Computed values

Compound, System, Method, Remark, Mixing enthalpy ΔH_mix with respect to SrHfSe6 and BaHfSe6 in the same 2D structure [meV atom⁻¹]
Ba1 Hf2 Se12 Sr1, two-dimensional (2D) nanosheet, GGA-PBEsol, doubtful: the cell and its end members may not have kept one structure, 5.460